First-principles data

monoclinic Pb$_{6}$S$_{5}$Se (P2/m), (110) surface, 11.1 Å film by DFT (PBE) -> surface energy 0.36 J/m²
trigonal In$_{3}$PSb$_{2}$ (P3m1), (11$\bar{2}$0) surface, 4.5 Å film by PET-MAD-S 1.6 (machine-learned potential) -> surface energy 0.40 J/m²
trigonal Hg$_{2}$MgS$_{3}$ (P3m1), (11$\bar{2}$0) surface, 4.1 Å film by PBEsol+D3(BJ) (remark: doubtful: it includes the strain energy of another functional's geometry) -> surface energy 0.57 J/m²
VMoN2 (P-3m1), (10-10) surface, 9.6 Å film by DFT (r2SCAN) -> surface energy 2.24 J/m²